[LAK on r2SCAN geometries] glassy Ga2O3, O atom (bonded to 3 Ga; 3.09 Å from the defect) (the lower in coupling of 2 such) at interstitial H (charge -1; as a hydroxyl; nearest metals Ga at 2.4 Å, Ga at 2.5 Å, Ga at 2.7 Å, Ga at 2.9 Å and Ga at 3.2 Å) (remark: such values missed their lab check; a learned potential made the glass; metals trap two of the electrons; includes a lasting rearrangement of the glass): C_Q(¹⁷O) = 5.11 MHz
[r2SCAN with semicore states] amorphous ternary oxide containing indium and zinc in a mole ratio of 2 to 1, O atom (bonded to 2 In and 2 Zn at 1.98 to 2.19 Å), defect-free quenched configuration #8 (remark: such values missed their lab check; a learned potential made the glass): C_Q(¹⁷O) = -2.30 MHz
[r²SCAN] amorphous ternary oxide containing gallium and zinc in a mole ratio of 1 to 1, O atom (bonded to 1 Ga and 2 Zn; 1.73 Å from the defect) at interstitial H (charge -1; as a hydroxyl; nearest metals Zn at 2.2 Å, Zn at 2.3 Å, Ga at 2.4 Å, Ga at 2.5 Å and Zn at 2.6 Å) (remark: such values missed their lab check; a learned potential made the glass; metals trap two of the electrons; includes a lasting rearrangement of the glass): C_Q(¹⁷O) = 5.70 MHz, quadrupole asymmetry parameter η = 0.65
[r2SCAN with semicore states] amorphous ternary oxide containing indium and gallium in a mole ratio of 1 to 1, O atom (bonded to 2 In and 2 Ga at 1.89 to 2.30 Å), defect-free quenched configuration #6 (remark: such values missed their lab check; a learned potential made the glass): C_Q(¹⁷O) = -3.34 MHz
[LAK on r2SCAN geometries] amorphous In-Ga-Zn oxide (In:Ga:Zn = 5:1:3), O atom (bonded to 2 In and 1 Ga; 3.44 Å from the defect) at an O vacancy (charge +2; the missing O was bonded to 3 In and 1 Zn; nearest metals Zn at 2.2 Å, In at 2.4 Å, In at 2.5 Å, In at 2.6 Å and In at 3.0 Å) (remark: such values missed their lab check; a learned potential made the glass): C_Q(¹⁷O) = 5.04 MHz
[LAK on r2SCAN geometries] amorphous In-Ga oxide (In:Ga = 1:5), O atom (bonded to 1 In and 2 Ga; to 2 In and 2 Ga without the defect; 3.80 Å from the defect) at an O vacancy (charge +2; the missing O was bonded to 1 In and 2 Ga; nearest metals Ga at 2.1 Å, Ga at 2.4 Å, In at 2.5 Å, Ga at 3.6 Å and Ga at 3.6 Å) (remark: such values missed their lab check; a learned potential made the glass; includes a lasting rearrangement of the glass; the sign means little, as η is near 1): C_Q(¹⁷O) = -3.58 MHz
[HSE06 on r2SCAN geometries] amorphous ternary oxide containing gallium and zinc in a mole ratio of 5 to 1, O atom (bonded to 2 Ga and 1 Zn; 3.97 Å from the defect) at an O vacancy with one H 2.9 Å away (charge -1; as H on metal; the missing O was bonded to 3 Ga; the metals nearest to the vacant site are Ga at 1.6 Å, Ga at 1.6 Å, Ga at 2.1 Å, Ga at 3.4 Å and Ga at 3.4 Å) (remark: such values missed their lab check; a learned potential made the glass; metals trap two of the electrons): C_Q(¹⁷O) = 4.02 MHz
[r²SCAN] amorphous indium gallium zinc oxide with an atomic ratio of In:Ga:Zn = 4:2:3, O atom (bonded to 2 In and 1 Ga; 2.74 Å from the defect) at an O vacancy with one H 3.4 Å away (charge -1; as H on metal; the missing O was bonded to 1 In, 1 Ga and 2 Zn; the metals nearest to the vacant site are In at 1.4 Å, In at 2.1 Å, In at 2.1 Å, Zn at 3.0 Å and Ga at 3.4 Å) (remark: such values missed their lab check; a learned potential made the glass; metals trap two of the electrons, and in HSE06 such forms are almost never as stable as charge +1): C_Q(¹⁷O) = 4.86 MHz, quadrupole asymmetry parameter η = 0.52
[r2SCAN with semicore states] amorphous indium gallium zinc oxide with an atomic ratio of In:Ga:Zn = 2:1:1, O atom (bonded to 1 In, 2 Ga and 1 Zn at 1.89 to 2.36 Å), defect-free quenched configuration #8 (remark: such values missed their lab check; a learned potential made the glass): C_Q(¹⁷O) = -3.49 MHz
[r²SCAN] amorphous indium gallium zinc oxide with an atomic ratio of In:Ga:Zn = 2:3:1, O atom (bonded to 1 In, 1 Ga and 1 Zn; 2.73 Å from the defect) at an O vacancy (charge 0; the missing O was bonded to 3 In; nearest metals In at 1.4 Å, In at 2.1 Å, In at 2.2 Å, Ga at 3.1 Å and Zn at 3.3 Å) (remark: such values missed their lab check; a learned potential made the glass): C_Q(¹⁷O) = 5.37 MHz, quadrupole asymmetry parameter η = 0.43
[LAK on r2SCAN geometries] amorphous ternary oxide containing gallium and zinc in a mole ratio of 2 to 1, O atom (bonded to 3 Ga; 3.39 Å from the defect) at interstitial H (charge -1; as H on metal; nearest metals Ga at 1.5 Å, Ga at 2.6 Å, Ga at 2.8 Å, Ga at 3.1 Å and Zn at 3.1 Å) (remark: such values missed their lab check; a learned potential made the glass; usually not the lowest form at this charge; includes a lasting rearrangement of the glass): C_Q(¹⁷O) = 4.69 MHz
[r2SCAN with semicore states] glassy In2O3, O atom (bonded to 4 In at 2.12 to 2.35 Å), defect-free quenched configuration #7 (remark: such values missed their lab check; a learned potential made the glass): C_Q(¹⁷O) = 1.10 MHz